Simulation summary

| Crystal | Space group | Case | Theory | Frequency at 50% cumulative lattice thermal conductivity [1/cm] | Frequency at 90% cumulative lattice thermal conductivity [1/cm] |
|---|---|---|---|---|---|
| rutile germanium dioxide | No. 136 | at a temperature of 300 K | r2SCAN | 132 | 318 |
| Rb2PbO3 | No. 36 | at a temperature of 300 K | r2SCAN | 39 | 379 |
| manganese aluminate spinel | No. 227 | at a temperature of 300 K | r²SCAN+U | 104 | 317 |
| Na2Cu2Si4O11 | P-1 | at 300 K | r2SCAN | 64 | 293 |
| 3R-molybdenum ditelluride | No. 160 | at a temperature of 600 K | r²SCAN+rVV10 | 52 | 94 |
| monoclinic calcium gallate | - | at a temperature of 600 K | r2SCAN | 43 | 223 |
| MgAlO(PO4) | No. 14 | at a temperature of 300 K | r2SCAN | 75 | 205 |
| iron tellurate | No. 136 | at a temperature of 600 K | r²SCAN+U | 89 | 227 |
| LaYO2(O2) | No. 8 | at a temperature of 600 K | r2SCAN | 73 | 175 |
| Sc2CrTeO8 | No. 65 | at a temperature of 600 K | r2SCAN | 99 | 288 |
| Ni2GaSbO6 | R3 | at 600 K | r²SCAN+U | 77 | 193 |
| Mn2CrO4 | No. 15 | at a temperature of 600 K | r²SCAN+U | 77 | 227 |